fluorite-type SrF2; GGA-PBE; lattice constant a 5.857 Å; D_calc 4.153 g cm⁻³; average nearest-neighbor distance 2.536 Å; vs experiment: a = 5.78 Å, density 4.24 g/cm³ (293 K)